Calculated properties

| compound | space group | case | theory | volume per atom [Å3/atom] |
|---|---|---|---|---|
| intermetallic W2Co3Cu | R-3m, #166 | - | mBEEF | 12.2 |
| CrTi2HfC2N2 | Cm | Cm order with 42% unlike pairs | PET-OMat-S (machine-learned potential) | 10.2 |
| cesium chromium oxide (Cs3CrO8) | I-42m, #121 | - | vdW-DF2 | 19.4 |
| C10H10Fe | P21/c | at 3 GPa | HSE06+D3(BJ) | 7.6 |
| intermetallic CrRh | Pmma, #51 | - | r2SCAN meta-GGA | 12.6 |
| magnesium platinum oxide (MgPtO3) | P6322, #182 | - | r2SCAN meta-GGA | 11.5 |
| Al6NP4As | P3m1 | at 4 GPa | HSE06 hybrid DFT | 18.3 |
| NbMo3CN3 | P3m1, #156 | - | r2SCAN meta-GGA | 10.4 |